Calculated properties

[DFT-r2SCAN] a-InGaZnO (In:Ga:Zn = 2:1:3), O atom (bonded to 1 In, 1 Ga and 1 Zn; 3.35 Å from the defect) at interstitial H (charge +1; as a hydroxyl; nearest metals Ga at 2.4 Å, In at 2.6 Å, In at 2.7 Å, In at 2.8 Å and In at 3.1 Å) (remark: not checked against measurements; a learned potential made the glass; without the cell's charged background, about 0.2 eV higher per unit of positive charge; with the core hole its sign may differ): initial-state O 1s binding energy relative to the average for oxygen in the defect-free film = -0.09 eV, ΔEB(O 1s, initial state) with respect to the same site in the defect-free cell = 0.14 eV
[DFT-r2SCAN] amorphous In-Ga-Zn oxide (In:Ga:Zn = 2:3:1), O atom (neighbours Ga at 1.83 Å (which has 4 O), Ga at 1.84 Å (4 O), Zn at 2.06 Å (4 O)), defect-free, quenched sample 1 (remark: not checked against measurements; a learned potential made the glass): initial-state O 1s binding energy relative to the average for oxygen in the defect-free film = 0.16 eV
[DFT-r2SCAN] a-InGaZnO₄ (cooling rate 270 K/ps), O atom (bonded to 3 In and 1 Ga; 3.53 Å from the defect) at an O vacancy (charge 0; the missing O was bonded to 1 In, 1 Ga and 1 Zn; nearest metals Zn at 1.3 Å, Ga at 2.0 Å, In at 2.4 Å, Ga at 3.2 Å and Ga at 3.5 Å) (remark: not checked against measurements; a learned potential made the glass; with the core hole its sign may differ): initial-state O 1s binding energy relative to the average for oxygen in the defect-free film = 0.06 eV, ΔEB(O 1s, initial state) with respect to the same site in the defect-free cell = 0.04 eV
[DFT-r2SCAN] amorphous Ga2O3, O atom (bonded to 3 Ga; 2.69 Å from the defect) at an O vacancy (charge +2; the missing O was bonded to 4 Ga; nearest metals Ga at 2.1 Å, Ga at 2.2 Å, Ga at 2.3 Å, Ga at 2.4 Å and Ga at 3.3 Å) (remark: not checked against measurements; a learned potential made the glass; without the cell's charged background, about 0.2 eV higher per unit of positive charge; with the core hole its sign may differ): initial-state O 1s binding energy relative to the average for oxygen in the defect-free film = 0.40 eV, ΔEB(O 1s, initial state) with respect to the same site in the defect-free cell = 0.34 eV
[DFT-r2SCAN] a-InGaZnO (In:Ga:Zn = 2:1:1), O atom (bonded to 3 In and 1 Zn; 3.69 Å from the defect) at an O vacancy holding one H (charge +1; as H on metal; the missing O was bonded to 1 In and 2 Ga; nearest metals In at 1.9 Å, Ga at 2.4 Å, Ga at 2.7 Å, Zn at 3.2 Å and Zn at 3.3 Å) (remark: not checked against measurements; a learned potential made the glass; without the cell's charged background, about 0.2 eV higher per unit of positive charge; with the core hole its sign may differ): initial-state O 1s binding energy relative to the average for oxygen in the defect-free film = -0.51 eV, ΔEB(O 1s, initial state) with respect to the same site in the defect-free cell = -0.17 eV
[DFT-r2SCAN] a-InGaZnO (In:Ga:Zn = 3:1:2), O atom (bonded to 3 In and 1 Zn; 3.11 Å from the defect) at an O vacancy holding one H (charge +1; as H on metal; the missing O was bonded to 2 In and 1 Ga; nearest metals In at 2.0 Å, In at 2.4 Å, Ga at 2.4 Å, Ga at 3.2 Å and Zn at 3.5 Å) (remark: not checked against measurements; a learned potential made the glass; without the cell's charged background, about 0.2 eV higher per unit of positive charge; with the core hole its sign may differ): initial-state O 1s binding energy relative to the average for oxygen in the defect-free film = 0.15 eV, ΔEB(O 1s, initial state) with respect to the same site in the defect-free cell = 0.06 eV
[DFT-r2SCAN] a-InGaZnO (In:Ga:Zn = 4:2:3), O atom (bonded to 1 In, 1 Ga and 1 Zn; 1.67 Å from the defect) at interstitial H (charge -1; as a hydroxyl; nearest metals Ga at 2.4 Å, Zn at 2.6 Å, Zn at 2.8 Å, In at 2.9 Å and Ga at 3.0 Å) (remark: not checked against measurements; a learned potential made the glass; metals trap two of the electrons, and in HSE06 such forms are almost never as stable as charge +1; without the cell's charged background, about 0.2 eV higher per unit of positive charge; with the core hole its sign may differ): initial-state O 1s binding energy relative to the average for oxygen in the defect-free film = 0.45 eV, ΔEB(O 1s, initial state) with respect to the same site in the defect-free cell = 0.69 eV
[DFT-r2SCAN] non-crystalline In-Zn oxide of metal composition In:Zn = 5:1, O atom (bonded to 2 In and 2 Zn; 3.79 Å from the defect) at an O vacancy (charge 0; the missing O was bonded to 3 In and 1 Zn; nearest metals In at 1.8 Å, Zn at 2.4 Å, In at 2.6 Å, In at 2.7 Å and In at 3.0 Å) (remark: not checked against measurements; a learned potential made the glass; it may ionize in a larger cell; with the core hole its sign may differ): initial-state O 1s binding energy relative to the average for oxygen in the defect-free film = 0.35 eV, ΔEB(O 1s, initial state) with respect to the same site in the defect-free cell = 0.03 eV
[DFT-r2SCAN] amorphous In-Zn oxide (In:Zn = 1:1), O atom (bonded to 3 In and 1 Zn; to 2 In and 1 Zn without the defect; 3.62 Å from the defect) at interstitial H (charge -1; as a hydroxyl; nearest metals In at 2.6 Å, In at 2.6 Å, Zn at 2.7 Å, In at 2.7 Å and Zn at 2.7 Å) (remark: not checked against measurements; a learned potential made the glass; the structure isn't a minimum in HSE06; it may ionize in a larger cell; metals trap two of the electrons, and in HSE06 such forms are almost never as stable as charge +1; includes a lasting rearrangement of the glass; without the cell's charged background, about 0.2 eV higher per unit of positive charge; with the core hole its sign may differ): initial-state O 1s binding energy relative to the average for oxygen in the defect-free film = -0.27 eV, ΔEB(O 1s, initial state) with respect to the same site in the defect-free cell = -0.09 eV
[DFT-r2SCAN] amorphous In-Ga oxide (In:Ga = 1:1), O atom (bonded to 3 In and 1 Ga; 3.20 Å from the defect) at an O vacancy (charge 0; the missing O was bonded to 1 In and 2 Ga; nearest metals Ga at 1.5 Å, Ga at 1.6 Å, In at 2.3 Å, In at 3.5 Å and Ga at 3.6 Å) (remark: not checked against measurements; a learned potential made the glass; includes a lasting rearrangement of the glass; with the core hole its sign may differ): initial-state O 1s binding energy relative to the average for oxygen in the defect-free film = 0.82 eV, ΔEB(O 1s, initial state) with respect to the same site in the defect-free cell = 0.01 eV
[DFT-r2SCAN] a-InGaZnO (In:Ga:Zn = 5:1:3), O atom (bonded to 2 In, 1 Ga and 1 Zn; 3.04 Å from the defect) at an O vacancy (charge 0; the missing O was bonded to 2 In and 1 Zn; nearest metals In at 1.4 Å, In at 2.1 Å, Zn at 2.2 Å, In at 3.2 Å and Zn at 3.3 Å) (remark: not checked against measurements; a learned potential made the glass; with the core hole its sign may differ): initial-state O 1s binding energy relative to the average for oxygen in the defect-free film = 0.63 eV, ΔEB(O 1s, initial state) with respect to the same site in the defect-free cell = -0.10 eV
[DFT-r2SCAN] a-InGaZnO (In:Ga:Zn = 1:1:2), O atom (bonded to 1 In, 1 Ga and 2 Zn; 3.54 Å from the defect) at interstitial H (charge -1; as H on metal; nearest metals Zn at 1.7 Å, In at 1.9 Å, Zn at 3.2 Å, Ga at 3.3 Å and Ga at 3.3 Å) (remark: not checked against measurements; a learned potential made the glass; usually not the lowest form at this charge; without the cell's charged background, about 0.2 eV higher per unit of positive charge; with the core hole its sign may differ): initial-state O 1s binding energy relative to the average for oxygen in the defect-free film = 0.14 eV, ΔEB(O 1s, initial state) with respect to the same site in the defect-free cell = -0.09 eV